Simulation summary

A neutral Ge-on-Si antisite (site 2 of 2) in GeSi5N8 (I-4) (28-atom cell) was studied in DFT-PBE, where its mean outward relaxation of the nearest neighbours around the defect equals 0.095 Å and its largest displacement magnitude among host-lattice atoms equals 0.095 Å. Within DFT-PBEsol, the neutral point defect V$_{\mathrm{C}}$ in CaCN$_{2}$ (C2/m, No. 12) (under -0.5% of biaxial strain in the (0001) plane, 32-atom cell) is found to have a mean outward relaxation of the nearest neighbours around the defect of -0.597 Å and a largest displacement magnitude among host-lattice atoms of 0.597 Å. Within DFT-PBEsol, the neutral point defect V$_{\mathrm{Ge}}$ (site 4 of 10) in Ge$_{5}$Si$_{3}$ (R3m, No. 160) (48-atom cell) is found to have a mean outward relaxation of the nearest neighbours around the defect of -0.397 Å and a largest displacement magnitude among host-lattice atoms of 0.561 Å. Within DFT-PBEsol, the neutral point defect V$_{\mathrm{Pb}}$ in tetragonal PbTiO$_{3}$ (under +2% of biaxial strain in the (001) plane, 40-atom cell) is found to have a mean outward relaxation of the nearest neighbours around the defect of 0.088 Å and a largest displacement magnitude among host-lattice atoms of 0.157 Å. The neutral point defect Si$_{\mathrm{Ge}}$ in Ge$_{3}$Si$_{3}$N$_{8}$ (P$\bar{6}$, No. 174) (28-atom cell) was studied in DFT-PBEsol, where its mean outward relaxation of the nearest neighbours around the defect equals -0.080 Å and its largest displacement magnitude among host-lattice atoms equals 0.087 Å. The neutral point defect V$_{\mathrm{As}}$ (next to 1 Ga and 3 In) in InGaAsSb (P3m1, No. 156) (32-atom cell) was studied in DFT-PBE, where its mean outward relaxation of the nearest neighbours around the defect equals -0.275 Å and its largest displacement magnitude among host-lattice atoms equals 0.493 Å. The neutral point defect As$_{\mathrm{P}}$ (site 3 of 3) in GaAl$_{5}$P$_{3}$As$_{3}$ (P3m1, No. 156) (48-atom cell) was studied in DFT-r2SCAN, where its mean outward relaxation of the nearest neighbours around the defect equals 0.051 Å and its largest displacement magnitude among host-lattice atoms equals 0.061 Å. Within DFT (LDA), the neutral point defect Al$_{\mathrm{Ga}}$ (site 3 of 3) in Ga$_{3}$AlN$_{4}$ (P3m1, No. 156) (32-atom cell) is found to have a mean outward relaxation of the nearest neighbours around the defect of -0.039 Å and a largest displacement magnitude among host-lattice atoms of 0.048 Å. A neutral P vacancy (site 2 of 8) in InGa2AlP4 (R3m) (48-atom cell) was studied in DFT-PBEsol, where its mean outward relaxation of the nearest neighbours around the defect equals -0.209 Å and its largest displacement magnitude among host-lattice atoms equals 0.390 Å. The neutral point defect Sb$_{\mathrm{As}}$ in RuSbAs (Pmn2$_{1}$, No. 31) (under -1% of biaxial strain in the (010) plane (on the ordered crystal's own axes), 24-atom cell) was studied in DFT-PBE, where its mean outward relaxation of the nearest neighbours around the defect equals 0.096 Å and its largest displacement magnitude among host-lattice atoms equals 0.138 Å. The neutral point defect v$_{\mathrm{Si}}$ in ZrVSi (P4/nmm, No. 129) (24-atom cell) was studied in DFT-PBE, where its mean outward relaxation of the nearest neighbours around the defect equals -0.010 Å and its largest displacement magnitude among host-lattice atoms equals 0.024 Å. Within DFT-PBEsol, the neutral point defect v$_{\mathrm{O}}$ (2-fold site) in tetragonal perovskite PbVO$_{3}$ (30-atom cell) is found to have a mean outward relaxation of the nearest neighbours around the defect of 0.180 Å and a largest displacement magnitude among host-lattice atoms of 0.217 Å.